{"formula": "α-quartz SiO2", "case": "Zr at the Si position adjacent to an O self-interstitial (Zr_Si–O_i), net spin moment: 1 μB for charge -1, 0 μB for charge -2, metastable defect configuration for charge -2", "xc": "DD-r2SCAN", "remark": "the carrier changes its orbital on the way; one vibration describes it poorly; such barriers missed their lab check, and real ones can be far lower", "Marcus capture barrier (hole capture at charge -2) [eV]": 1.30}
{"formula": "alpha-Al2O3", "case": "Ge at the Al position adjacent to a vacant O site (GeAl–VO), net magnetization 1 μB (q = +2), 0 μB (q = +1)", "xc": "HSE06", "remark": "one charge is never the lowest (negative U); such barriers missed their lab check, and real ones can be far lower", "Marcus capture barrier (electron capture at charge +2) [eV]": 2.20, "classical capture barrier from the configuration-coordinate curves (hole capture at charge +1) [eV]": 0.03, "Marcus capture barrier (hole capture at charge +1) [eV]": 0.02}
{"formula": "ordered Hf0.5Zr0.5O2", "sg": "#7", "case": "W at the Hf position adjacent to H in an interstitial position (W_Hf–H_i), net spin moment: 1 μB for charge 0, 2 μB for charge -1, metastable defect configuration for charge 0", "xc": "DD-r2SCAN", "remark": "the host also self-traps holes; such barriers missed their lab check, and real ones can be far lower", "Marcus capture barrier (hole capture at charge -1) [eV]": 2.08}
{"formula": "monoclinic ZrO2", "sg": "#14", "case": "Ir at the Zr position (IrZr), net magnetization 0 μB (q = -1), 1 μB (q = -2)", "xc": "DD-r2SCAN", "remark": "a lower electronic state was found; one charge is never the lowest (negative U); one vibration describes it poorly; the carrier changes its orbital on the way; from an extrapolated curve; such barriers missed their lab check, and real ones can be far lower", "Marcus capture barrier (electron capture at charge -1) [eV]": 0.18}